Relaxed structures from a DFT study of these cases:
- a Ga vacancy with added H near the interface of Al2O3 on GaN(0001)
- a Ga vacancy near the interface of Al2O3 on GaN(0001)

They can include metastable forms and reference structures, such as a clean host or a free molecule. Learned potentials proposed many of the starting structures, and made any amorphous part.

A periodic cell (Al52Ga74H5N75O79, charge +4), relaxed in r2SCAN:
285
Lattice="11.4785 0 0 -0.4415 11.47 0 -0.3313 -0.3754 23.6772" pbc="T T T"
N 7.877 5.492 0.05
N 0.813 10.089 0.041
N 8.758 2.454 0.11
N 2.539 4.008 0.099
N 6.555 0.172 0.25
N 0.353 1.7 0.193
N 10.969 4.789 0.154
N 4.766 6.261 0.186
N 6.98 8.55 0.167
N 3.929 9.36 0.22
N 1.703 7.06 0.262
N 10.057 7.832 0.284
N 9.171 10.899 0.261
Ga 5.179 1.485 0.684
Ga 2.173 2.197 0.708
Ga 7.371 3.736 0.677
Ga 2.567 10.63 0.737
Ga 8.316 0.732 0.849
Ga 10.485 3.012 0.779
Ga 4.327 4.469 0.763
Ga 1.239 5.249 0.82
Ga 9.585 6.011 0.812
Ga 6.573 6.75 0.784
Ga 3.497 7.57 0.831
Ga 0.353 8.353 0.817
Ga 5.693 9.83 0.844
Ga 10.976 11.348 0.771
Ga 8.703 9.093 0.874
N 5.194 1.458 2.685
N 2.118 2.221 2.69
N 10.505 2.99 2.739
N 7.401 3.743 2.69
N 4.313 4.505 2.734
N 2.557 10.645 2.706
N 10.95 11.401 2.724
N 8.294 0.706 2.788
N 1.232 5.283 2.768
N 9.615 6.034 2.773
N 6.537 6.803 2.754
N 3.441 7.578 2.777
N 0.355 8.338 2.76
N 8.729 9.11 2.813
N 5.657 9.872 2.789
Ga 3.438 0.957 3.335
Ga 0.357 1.717 3.345
Ga 5.646 3.232 3.34
Ga 0.798 10.132 3.315
Ga 6.516 0.203 3.376
Ga 8.729 2.499 3.372
Ga 2.552 3.998 3.365
Ga 10.943 4.768 3.391
Ga 7.844 5.514 3.367
Ga 4.769 6.29 3.363
Ga 1.675 7.066 3.388
Ga 10.06 7.823 3.38
Ga 6.963 8.585 3.411
Ga 3.875 9.375 3.363
Ga 9.183 10.902 3.383
N 6.519 0.208 5.348
N 3.41 0.96 5.328
N 0.345 1.712 5.334
N 8.735 2.49 5.347
N 5.633 3.245 5.319
N 2.526 4.024 5.343
N 7.847 5.546 5.338
N 4.75 6.325 5.333
N 3.846 9.393 5.346
N 0.777 10.139 5.254
N 10.936 4.774 5.366
N 1.649 7.092 5.366
N 10.063 7.847 5.364
N 6.957 8.623 5.376
N 9.191 10.905 5.363
Ga -0.067 -0.081 5.898
Ga 5.176 1.468 5.949
Ga 7.4 3.762 5.95
Ga 4.309 4.531 5.922
Ga 3.424 7.599 5.948
Ga 0.344 8.402 5.906
Ga 2.494 10.65 5.89
Ga 8.294 0.703 5.965
Ga 2.097 2.243 5.963
Ga 10.502 2.983 5.97
Ga 1.21 5.31 5.984
Ga 9.61 6.06 5.962
Ga 6.523 6.824 5.952
Ga 8.733 9.122 5.972
Ga 5.613 9.9 5.962
N 8.339 0.663 7.949
N 5.112 1.435 7.921
N 2.077 2.269 7.949
N 7.402 3.765 7.915
N 4.295 4.554 7.876
N 9.636 6.11 7.936
N 6.524 6.857 7.913
N 3.4 7.624 7.922
N 0.404 8.707 7.931
N 5.532 9.924 7.937
N 2.191 10.585 7.915
N -0.298 11.193 7.924
N 10.531 2.937 7.956
N 1.182 5.397 7.982
N 8.734 9.134 7.95
N 0.765 10.164 8.308
Ga 8.726 2.478 8.539
Ga 5.6 3.26 8.497
Ga 2.547 4.075 8.534
Ga 7.838 5.572 8.547
Ga 4.751 6.337 8.488
Ga 6.927 8.66 8.522
Ga 6.499 0.226 8.56
Ga 3.338 0.979 8.608
Ga 0.382 1.683 8.642
Ga 10.895 4.785 8.573
Ga 1.667 7.191 8.609
Ga 10.041 7.89 8.622
Ga 3.768 9.388 8.575
Ga 9.23 10.863 8.623
H 0.757 10.158 9.345
N 5.583 3.292 10.426
N 4.74 6.381 10.417
N 6.454 0.289 10.511
N 8.704 2.494 10.479
N 2.561 4.063 10.495
N 10.846 4.797 10.548
N 7.792 5.576 10.513
N 6.975 8.731 10.463
N 3.767 9.453 10.529
N 3.323 0.956 10.568
N 0.32 1.69 10.627
N 1.64 7.157 10.597
N 10.07 7.824 10.579
N 9.254 10.932 10.588
Ga 7.347 3.763 11.039
Ga 1.185 5.298 11.001
Ga 6.485 6.909 11.038
Ga 10.426 2.999 11.129
Ga 4.346 4.61 11.068
Ga 3.464 7.634 11.128
Ga 5.61 9.969 11.076
Ga 8.238 0.728 11.163
Ga 5.117 1.566 11.166
Ga 2.087 2.317 11.197
Ga 8.755 9.158 11.151
O 0.711 10.125 11.197
Ga 9.501 6.043 11.282
Ga 2.559 10.702 11.348
Ga 0.27 8.231 11.427
Ga 11.29 0.04 11.517
H 8.316 0.604 12.692
O 1.019 5.132 12.822
O 6.565 7.399 12.799
O 7.248 3.382 12.855
O 4.701 4.769 12.92
O 3.864 7.551 12.919
O 5.368 10.017 12.91
O 4.757 1.909 12.95
O 1.767 2.569 13.008
O 9.134 8.961 12.986
O 10.328 3.005 13.061
O 9.02 6.146 13.151
O 0.21 7.912 13.317
O 2.583 10.902 13.255
O -0.046 0.057 13.522
Al 8.103 7.651 13.638
Al 5.547 3.305 13.75
Al 0.402 3.698 13.771
Al 5.318 8.35 13.844
Al 8.64 2.898 13.869
Al 4.006 6.078 13.919
Al 0.821 6.388 14.036
Al 4.25 10.852 14.004
Al 1.147 11.145 14.322
Al 10.468 8.967 14.362
Al 2.738 2.505 14.493
O 8.572 1.284 14.706
O -0.354 5.221 14.816
O 2.43 6.184 14.769
Al 10.133 0.421 14.92
O 6.991 8.538 14.851
O 4.091 3.556 15.021
Al 9.288 5.7 14.959
O 5.097 6.827 15.046
O 4.333 9.419 15.034
O 5.219 0.606 15.151
O 6.628 2.928 15.2
O 8.962 3.965 15.175
O 9.654 7.562 15.195
O 1.3 3.289 15.312
O 0.59 9.736 15.255
O 9.398 10.2 15.252
O 2.202 0.974 15.377
Al 6.933 1.143 15.568
O 7.522 5.868 15.681
Al 7.92 9.575 15.974
Al 6.5 7.246 16.157
O 10.819 1.348 16.27
Al 7.47 4.126 16.322
O 7.005 10.972 16.392
Al 2.428 6.492 16.524
Al 0.998 2.013 16.628
Al -0.155 5.01 16.624
Al 4.088 9.144 16.729
Al 4.659 0.883 16.832
Al 4.351 3.96 16.75
O 0.738 6.459 16.828
O 2.559 8.244 16.774
Al 0.97 9.132 16.93
O 9.719 5.749 17.012
O 7.951 8.219 17.111
Al 9.606 7.542 17.177
O 6.282 1.46 17.289
O 3.813 2.357 17.342
O 5.949 4.456 17.387
O 3.243 5.21 17.404
O 5.317 7.993 17.358
O 10.774 8.878 17.428
O 0.001 3.456 17.46
O 4.022 10.742 17.535
Al 9.877 2.318 17.683
O 8.614 3.601 17.7
Al 7.288 0.26 18.005
O 8.844 0.938 18.249
O 1.587 1.41 18.223
O 1.594 9.849 18.474
Al 9.09 5.094 18.681
O 9.759 7.269 19.033
Al 3.31 2.321 19.092
Al 5.095 7.644 19.09
Al 5.906 4.606 19.232
Al 10.303 9.255 19.155
O 6.006 10.803 19.248
Al 1.58 -0.052 19.258
O 2.133 3.697 19.341
O -0.577 10.975 19.305
O 10.601 2.133 19.364
Al 0.323 3.425 19.419
O 10.76 4.931 19.401
Al 2.939 5.321 19.398
O 4.665 5.979 19.419
O 1.7 6.646 19.422
O 3.784 8.806 19.415
O 8.712 10.082 19.35
Al 4.183 10.635 19.454
Al 9.916 0.467 19.601
O 3.478 0.575 19.631
O 4.82 3.252 19.693
O 7.583 5.108 19.669
Al 1.982 8.44 19.677
Al -0.171 6.648 19.82
O 6.525 8.061 19.942
Al 7.159 9.642 19.883
O 0.174 8.494 20.109
O 1.628 -0.301 21.148
O 9.302 0.628 21.317
O 6.758 2.091 21.322
O 0.532 3.58 21.321
O 3.052 5.13 21.315
O 4.04 10.6 21.365
O 3.39 2.282 21.522
O 5.831 4.771 21.516
O 2.088 8.637 21.492
Al 5.264 2.934 21.572
O 8.998 3.844 21.581
O 10.8 6.287 21.55
O 7.264 9.733 21.645
Al 3.202 0.444 21.7
Al 7.632 5.11 21.66
O 8.038 6.893 21.719
O 4.853 7.624 21.749
O 10.046 9.253 21.726
Al 0.506 9.57 21.772
Al 8.368 2.125 21.896
Al 2.235 3.641 21.893
Al 6.653 8.047 21.907
Al 10.629 4.505 21.96
Al 4.494 5.883 22.001
Al 9.645 7.511 22.129
Al 3.702 8.984 22.052
Al 8.784 10.482 22.113
H 0.008 1.323 22.848
H 6.254 -0.24 22.905
H 1.381 6.703 22.919
N 5.273 2.864 23.65
N 3.115 0.518 23.662

A periodic cell (Al52Ga74H5N75O79, charge +4), relaxed in r2SCAN:
285
Lattice="11.4785 0 0 -0.4415 11.47 0 -0.3313 -0.3754 23.6772" pbc="T T T"
N 7.876 5.504 0.044
N 0.819 10.104 0.03
N 8.759 2.463 0.1
N 2.543 4.026 0.081
N 10.969 4.804 0.138
N 6.561 0.18 0.24
N 0.355 1.723 0.158
N 4.768 6.276 0.178
N 6.986 8.56 0.162
N 3.941 9.367 0.203
N 9.167 10.908 0.243
N 1.705 7.074 0.254
N 10.059 7.844 0.278
Ga 5.191 1.498 0.662
Ga 2.178 2.214 0.674
Ga 7.374 3.747 0.664
Ga 4.33 4.484 0.749
Ga 2.588 10.648 0.694
Ga 10.97 11.375 0.723
Ga 8.321 0.742 0.84
Ga 10.485 3.029 0.76
Ga 1.239 5.261 0.803
Ga 9.586 6.021 0.8
Ga 6.573 6.762 0.779
Ga 3.499 7.583 0.823
Ga 0.354 8.363 0.8
Ga 5.699 9.838 0.837
Ga 8.707 9.104 0.867
N 11.384 -0.029 2.676
N 5.218 1.477 2.662
N 2.126 2.241 2.655
N 10.505 3.008 2.721
N 7.409 3.751 2.675
N 4.319 4.524 2.721
N 6.534 6.819 2.75
N 2.593 10.677 2.658
N 8.305 0.711 2.783
N 1.23 5.297 2.753
N 9.615 6.045 2.761
N 3.435 7.596 2.774
N 0.359 8.372 2.754
N 8.736 9.122 2.81
N 5.662 9.881 2.786
Ga 0.818 10.195 3.175
Ga 3.46 0.993 3.293
Ga 0.366 1.747 3.312
Ga 5.654 3.251 3.324
Ga 2.559 4.014 3.341
Ga 6.527 0.213 3.368
Ga 8.734 2.507 3.361
Ga 10.942 4.781 3.38
Ga 7.839 5.523 3.35
Ga 4.764 6.309 3.363
Ga 1.666 7.079 3.377
Ga 10.066 7.832 3.369
Ga 6.97 8.596 3.413
Ga 3.878 9.39 3.352
Ga 9.198 10.91 3.374
N 0.866 10.299 5.123
H 0.857 9.293 5.22
N 6.535 0.209 5.344
N 3.453 1.022 5.278
N 0.369 1.731 5.298
N 8.742 2.482 5.338
N 5.639 3.262 5.301
N 2.55 4.017 5.317
N 7.8 5.528 5.317
N 4.729 6.349 5.334
N 1.638 7.056 5.347
N 10 7.791 5.337
N 10.93 4.771 5.358
N 6.961 8.63 5.379
N 3.834 9.409 5.35
N 9.229 10.895 5.372
Ga -0.041 -0.046 5.882
Ga 5.209 1.493 5.933
Ga 7.395 3.747 5.948
Ga 4.319 4.546 5.921
Ga 2.566 10.747 5.861
Ga 8.314 0.693 5.97
Ga 2.118 2.252 5.952
Ga 10.507 2.977 5.959
Ga 1.23 5.236 5.995
Ga 9.534 5.988 5.973
Ga 6.507 6.832 5.958
Ga 3.395 7.614 5.973
Ga 8.741 9.115 5.999
Ga 5.617 9.903 5.969
Ga 0.166 7.866 6.234
N 5.153 1.454 7.905
N 2.102 2.261 7.943
N 10.518 2.935 7.942
N 7.394 3.738 7.909
N 4.304 4.564 7.875
N 9.556 6.022 7.936
N 6.513 6.86 7.916
N 3.357 7.641 7.936
N 5.519 9.925 7.94
N 2.155 10.735 7.852
N -0.128 11.291 7.875
N 8.361 0.645 7.95
N 1.199 5.288 7.981
N 0.262 8.238 8.008
N 8.757 9.125 7.967
Ga 8.723 2.464 8.546
Ga 5.612 3.275 8.504
Ga 4.733 6.362 8.494
Ga 6.933 8.665 8.529
N 0.951 10.739 8.456
Ga 6.516 0.218 8.563
Ga 3.421 1.076 8.645
Ga 2.568 4.061 8.551
Ga 10.882 4.779 8.577
Ga 7.8 5.541 8.563
Ga 3.742 9.403 8.595
Ga 0.391 1.792 8.678
Ga 1.617 7.116 8.65
Ga 10.032 7.795 8.666
Ga 9.259 10.85 8.652
N 5.577 3.285 10.43
N 4.729 6.384 10.421
N 6.455 0.284 10.51
N 8.701 2.482 10.483
N 2.566 4.047 10.51
N 7.771 5.561 10.527
N 6.963 8.732 10.467
N 3.741 9.456 10.533
N 3.333 0.953 10.577
N 0.321 1.693 10.638
N 10.839 4.784 10.556
N 1.637 7.121 10.643
N 10.032 7.787 10.623
N 9.264 10.922 10.596
Ga 7.341 3.751 11.05
Ga 1.179 5.276 11.025
Ga 6.476 6.909 11.045
Ga 10.419 2.992 11.149
Ga 4.347 4.61 11.077
Ga 3.442 7.63 11.138
Ga 5.593 9.967 11.077
Ga 8.242 0.714 11.17
Ga 5.124 1.558 11.185
Ga 2.094 2.307 11.222
Ga 8.751 9.143 11.164
Ga 9.484 6.027 11.305
Ga 2.5 10.687 11.336
Ga 0.256 8.225 11.423
O 0.69 10.098 11.419
Ga 11.309 0.015 11.52
H 8.306 0.581 12.698
O 1.014 5.096 12.842
O 6.563 7.403 12.804
O 7.246 3.374 12.863
O 4.704 4.774 12.928
O 3.87 7.557 12.924
O 5.37 10.021 12.91
O 4.762 1.915 12.958
O 1.764 2.545 13.027
O 9.123 8.965 13.003
O 10.318 3.002 13.075
O 8.999 6.132 13.172
O 0.184 7.875 13.332
O 2.593 10.937 13.256
O -0.06 0.105 13.547
Al 8.099 7.65 13.648
Al 5.545 3.308 13.758
Al 0.394 3.679 13.79
Al 5.318 8.356 13.846
Al 8.633 2.896 13.884
Al 4.004 6.085 13.923
Al 0.812 6.369 14.039
Al 4.245 10.858 13.999
Al 1.14 11.152 14.306
Al 10.469 8.953 14.364
Al 2.737 2.495 14.509
O 8.569 1.281 14.713
O -0.363 5.211 14.831
O 2.427 6.181 14.769
Al 10.136 0.42 14.924
O 6.986 8.537 14.859
O 4.088 3.553 15.025
Al 9.28 5.697 14.969
O 4.331 9.425 15.031
O 5.094 6.829 15.054
O 5.216 0.609 15.152
O 6.625 2.929 15.205
O 8.955 3.962 15.19
O 9.642 7.557 15.209
O 0.591 9.737 15.241
O 1.3 3.284 15.325
O 9.402 10.198 15.262
O 2.197 0.967 15.395
Al 6.929 1.141 15.569
O 7.518 5.867 15.699
Al 7.92 9.577 15.975
Al 6.497 7.25 16.163
O 10.813 1.351 16.283
Al 7.463 4.124 16.329
O 6.999 10.971 16.392
Al 2.424 6.496 16.521
Al 0.995 2.008 16.635
Al -0.16 5.012 16.632
Al 4.086 9.149 16.723
Al 4.653 0.886 16.83
Al 4.345 3.963 16.752
O 0.737 6.457 16.835
O 2.557 8.247 16.773
Al 0.971 9.143 16.918
O 9.715 5.75 17.033
O 7.948 8.228 17.122
Al 9.602 7.546 17.181
O 6.276 1.462 17.29
O 3.808 2.361 17.345
O 5.943 4.457 17.39
O 3.241 5.216 17.407
O 5.313 8 17.358
O 10.779 8.881 17.422
O -0.003 3.46 17.469
O 4.02 10.745 17.534
Al 9.873 2.315 17.681
O 8.605 3.593 17.707
Al 7.284 0.262 18.001
O 8.839 0.936 18.248
O 1.584 1.424 18.238
O 1.597 9.858 18.466
Al 9.085 5.077 18.683
O 9.767 7.298 19.041
Al 3.308 2.329 19.095
Al 5.095 7.649 19.087
Al 10.306 9.257 19.148
Al 5.903 4.614 19.228
O 6.007 10.8 19.243
Al 1.578 -0.048 19.254
O 2.131 3.708 19.346
O -0.577 10.979 19.299
O 10.593 2.137 19.366
Al 0.32 3.425 19.414
O 10.752 4.936 19.415
Al 2.936 5.332 19.389
O 4.664 5.986 19.417
O 1.697 6.656 19.418
O 3.785 8.811 19.418
O 8.717 10.088 19.359
Al 4.186 10.64 19.446
Al 9.915 0.468 19.597
O 3.483 0.581 19.63
O 4.821 3.26 19.69
O 7.58 5.115 19.667
Al 1.984 8.448 19.67
Al -0.17 6.659 19.817
O 6.53 8.057 19.935
Al 7.161 9.638 19.87
O 0.181 8.509 20.11
O 1.632 -0.294 21.14
O 9.299 0.634 21.312
O 6.756 2.096 21.315
O 0.529 3.58 21.317
O 3.05 5.147 21.309
O 4.048 10.609 21.357
O 3.388 2.295 21.506
O 5.831 4.78 21.512
O 10.808 6.301 21.549
O 2.094 8.644 21.488
Al 5.264 2.945 21.561
O 8.995 3.852 21.575
O 7.257 9.736 21.634
Al 3.21 0.455 21.676
Al 7.631 5.119 21.653
O 8.042 6.899 21.715
O 4.86 7.631 21.741
O 10.047 9.261 21.724
Al 0.509 9.576 21.757
Al 8.367 2.132 21.884
Al 2.235 3.655 21.873
Al 10.628 4.517 21.94
Al 6.657 8.051 21.899
Al 4.494 5.893 21.991
Al 3.711 8.99 22.034
Al 9.648 7.521 22.12
Al 8.778 10.486 22.094
H 0.008 1.362 22.813
H 6.265 -0.24 22.895
H 1.386 6.719 22.91
N 3.125 0.537 23.636
N 5.275 2.879 23.636

A periodic cell (Al52Ga74H5N75O79, charge +4), relaxed in r2SCAN:
285
Lattice="11.4785 0 0 -0.4415 11.47 0 -0.3313 -0.3754 23.6772" pbc="T T T"
N 7.878 5.493 0.04
N 0.816 10.087 0.035
N 8.761 2.451 0.103
N 2.546 4.008 0.084
N 10.972 4.788 0.143
N 6.562 0.168 0.245
N 0.356 1.696 0.183
N 4.771 6.261 0.183
N 6.982 8.551 0.164
N 3.93 9.36 0.216
N 1.708 7.059 0.251
N 10.057 7.832 0.279
N 9.176 10.897 0.261
Ga 5.188 1.482 0.672
Ga 2.176 2.199 0.692
Ga 7.376 3.736 0.669
Ga 2.567 10.628 0.736
Ga 8.324 0.73 0.849
Ga 10.49 3.011 0.77
Ga 4.332 4.468 0.754
Ga 1.243 5.247 0.807
Ga 9.589 6.009 0.805
Ga 6.577 6.75 0.781
Ga 3.5 7.569 0.829
Ga 0.357 8.348 0.809
Ga 5.694 9.827 0.843
Ga 10.983 11.345 0.772
Ga 8.707 9.092 0.875
N 5.209 1.457 2.671
N 2.13 2.223 2.667
N 10.514 2.986 2.727
N 7.41 3.739 2.679
N 4.324 4.505 2.723
N 6.546 6.804 2.749
N 0.36 8.327 2.744
N 2.559 10.642 2.706
N 10.966 11.395 2.723
N 8.308 0.701 2.788
N 1.24 5.275 2.75
N 9.621 6.027 2.759
N 3.45 7.578 2.772
N 8.738 9.11 2.81
N 5.663 9.87 2.791
Ga 3.449 0.963 3.311
Ga 0.372 1.718 3.329
Ga 5.656 3.232 3.329
Ga 0.8 10.109 3.323
Ga 6.529 0.202 3.369
Ga 8.74 2.498 3.363
Ga 2.563 3.998 3.352
Ga 10.952 4.765 3.38
Ga 7.853 5.511 3.359
Ga 4.778 6.291 3.356
Ga 1.679 7.057 3.382
Ga 10.069 7.815 3.377
Ga 6.977 8.584 3.409
Ga 3.879 9.374 3.361
Ga 9.203 10.898 3.385
N 6.541 0.207 5.347
N 3.43 0.978 5.293
N 0.372 1.721 5.311
N 8.751 2.486 5.339
N 5.647 3.247 5.309
N 2.548 4.022 5.327
N 7.85 5.538 5.327
N 4.764 6.328 5.326
N 1.662 7.067 5.335
N 10.062 7.827 5.336
N 0.779 10.095 5.263
N 10.946 4.767 5.351
N 6.976 8.624 5.377
N 3.848 9.4 5.358
N 9.23 10.904 5.372
Ga 2.485 10.681 5.845
Ga -0.014 -0.072 5.887
Ga 5.192 1.471 5.927
Ga 2.119 2.25 5.949
Ga 7.414 3.757 5.939
Ga 4.323 4.535 5.912
Ga 6.537 6.822 5.944
Ga 3.416 7.588 5.931
Ga 5.629 9.897 5.941
Ga 8.326 0.697 5.957
Ga 10.521 2.98 5.953
Ga 1.224 5.296 5.973
Ga 9.615 6.05 5.957
Ga 0.343 8.343 5.982
Ga 8.769 9.113 5.969
N 8.384 0.649 7.943
N 5.152 1.445 7.909
N 2.111 2.274 7.944
N 10.538 2.931 7.944
N 7.411 3.748 7.908
N 4.317 4.564 7.875
N 9.602 6.051 7.927
N 6.536 6.861 7.912
N 3.387 7.628 7.909
N 0.332 8.354 7.909
N 5.552 9.921 7.936
N 2.171 10.722 7.86
N -0.15 11.273 7.92
N 1.203 5.31 7.969
N 8.783 9.132 7.951
Ga 3.758 9.425 8.448
Ga 6.541 0.224 8.509
Ga 8.742 2.47 8.523
Ga 5.621 3.27 8.486
Ga 2.571 4.069 8.53
Ga 7.839 5.556 8.54
Ga 4.753 6.36 8.471
Ga 6.972 8.662 8.486
N 0.913 10.535 8.45
Ga 3.393 1.029 8.607
Ga 0.408 1.744 8.648
Ga 10.897 4.775 8.555
Ga 1.616 7.131 8.563
Ga 10.108 7.831 8.585
Ga 9.324 10.859 8.608
H 2.358 9.163 10.052
N 5.592 3.283 10.423
N 4.749 6.384 10.413
N 7.024 8.712 10.444
N 3.304 9.383 10.403
N 6.484 0.298 10.462
N 8.713 2.498 10.472
N 2.571 4.063 10.5
N 10.836 4.783 10.54
N 7.787 5.568 10.514
N 3.341 0.982 10.578
N 0.334 1.698 10.639
N 1.615 7.105 10.605
N 10.081 7.788 10.576
N 9.278 10.936 10.577
Ga 7.352 3.761 11.044
Ga 1.167 5.276 10.999
Ga 6.493 6.896 11.039
Ga 8.294 0.748 11.14
Ga 5.144 1.555 11.148
Ga 10.433 3.001 11.13
Ga 4.354 4.601 11.057
Ga 3.421 7.553 11.133
Ga 8.841 9.14 11.126
Ga 2.093 2.337 11.216
Ga 5.938 10.05 11.155
Ga 9.501 6.037 11.28
Ga 0.269 8.222 11.436
Ga 2.452 10.799 11.418
Ga 11.297 0.041 11.535
O 0.666 10.121 11.475
H 8.248 0.529 12.666
O 1.01 5.106 12.824
O 6.553 7.446 12.784
O 5.256 10.009 12.814
O 7.251 3.374 12.856
O 4.699 4.716 12.923
O 3.857 7.529 12.907
O 4.917 1.75 12.961
O 1.786 2.563 13.04
O 9.133 8.977 12.98
O 10.313 3.006 13.061
O 8.988 6.149 13.149
O 0.192 7.878 13.336
O 2.568 10.995 13.301
O -0.081 0.136 13.569
Al 8.099 7.67 13.637
Al 5.553 3.242 13.752
Al 0.374 3.698 13.775
Al 5.282 8.355 13.836
Al 8.633 2.902 13.879
Al 4.013 6.05 13.909
Al 0.819 6.369 14.037
Al 4.252 10.962 13.972
Al 1.103 11.176 14.341
Al 10.465 8.962 14.36
Al 2.667 2.52 14.574
O 8.552 1.282 14.695
O -0.376 5.22 14.802
O 2.441 6.152 14.752
O 6.971 8.565 14.84
Al 10.115 0.431 14.941
O 4.081 3.505 15.023
Al 9.273 5.706 14.954
O 5.086 6.843 15.029
O 4.345 9.48 14.986
O 5.221 0.624 15.202
O 6.625 2.934 15.215
O 8.949 3.971 15.181
O 9.618 7.571 15.184
O 0.572 9.739 15.245
O 1.242 3.311 15.343
O 9.389 10.202 15.255
O 2.138 0.99 15.432
Al 6.933 1.158 15.601
O 7.507 5.877 15.682
Al 7.91 9.586 15.976
Al 6.491 7.262 16.148
O 10.774 1.359 16.307
Al 7.463 4.14 16.333
O 7.01 10.988 16.412
Al 2.438 6.497 16.501
Al -0.153 5.007 16.608
Al 0.952 2.011 16.669
O 2.564 8.255 16.727
Al 4.088 9.168 16.682
Al 4.347 3.949 16.756
O 0.742 6.467 16.778
Al 4.662 0.891 16.876
Al 0.964 9.12 16.915
O 9.724 5.755 16.994
O 7.934 8.223 17.105
Al 9.588 7.542 17.165
O 6.283 1.473 17.324
O 5.302 8.01 17.336
O 3.801 2.359 17.367
O 5.94 4.46 17.388
O 3.24 5.21 17.386
O 10.767 8.865 17.423
O -0.015 3.467 17.48
O 4.022 10.736 17.536
Al 9.85 2.341 17.715
O 8.603 3.63 17.713
Al 7.284 0.265 18.031
O 8.827 0.958 18.281
O 1.563 1.425 18.256
O 1.584 9.842 18.459
Al 9.092 5.14 18.688
O 9.738 7.24 19.02
Al 3.31 2.327 19.128
Al 5.086 7.651 19.071
Al 10.301 9.264 19.144
Al 5.906 4.616 19.236
Al 1.578 -0.056 19.256
O 2.133 3.711 19.34
O 8.707 10.078 19.332
O 5.999 10.794 19.256
O -0.582 10.977 19.299
O 10.592 2.143 19.382
Al 0.323 3.428 19.424
O 10.759 4.934 19.408
Al 2.935 5.331 19.391
O 4.659 5.986 19.401
O 1.691 6.649 19.4
O 3.772 8.801 19.415
Al 4.179 10.623 19.456
Al 9.918 0.474 19.609
O 3.478 0.564 19.619
O 4.827 3.257 19.698
O 7.579 5.125 19.67
Al 1.972 8.439 19.67
Al -0.178 6.648 19.818
O 6.515 8.057 19.931
Al 7.159 9.633 19.878
O 0.16 8.488 20.094
O 1.626 -0.307 21.14
O 9.303 0.622 21.32
O 6.762 2.087 21.313
O 0.533 3.583 21.318
O 3.051 5.14 21.308
O 4.034 10.595 21.362
O 3.376 2.278 21.489
O 5.83 4.777 21.508
O 10.799 6.293 21.548
O 2.078 8.632 21.485
Al 5.273 2.937 21.568
O 8.996 3.846 21.576
O 7.269 9.727 21.638
Al 3.199 0.438 21.696
Al 7.632 5.115 21.656
O 8.037 6.898 21.713
O 4.851 7.625 21.747
O 10.047 9.255 21.72
Al 0.501 9.569 21.773
Al 8.371 2.126 21.892
Al 2.235 3.648 21.882
Al 6.65 8.046 21.906
Al 10.627 4.508 21.951
Al 4.493 5.886 22
Al 3.694 8.978 22.048
Al 9.643 7.514 22.128
Al 8.785 10.48 22.116
H 0.007 1.315 22.838
H 6.266 -0.248 22.901
H 1.39 6.704 22.907
N 5.275 2.863 23.634
N 3.119 0.516 23.652
